DFT results

- orthorhombic Nb<sub>2</sub>B<sub>3</sub> [Cmcm], vacancy-mediated B self-diffusion, path: the easiest that leads in all three directions: r²SCAN on a learned potential's paths 3D migration barrier 6.57 eV
- orthorhombic ScCuSb<sub>2</sub>S<sub>5</sub> [Cmc2<sub>1</sub>], Mg<sub>Cu</sub> defect, at the allowed chemical potentials that minimize its formation energy: r²SCAN+rVV10 with HSE06 band edges defect formation energy ΔH<sub>D</sub>,q (q = +1, E<sub>F</sub> = E<sub>V</sub>) 0.04 eV, defect formation energy ΔH<sub>D</sub>,q (q = -1, E<sub>F</sub> = E<sub>V</sub>) 2.91 eV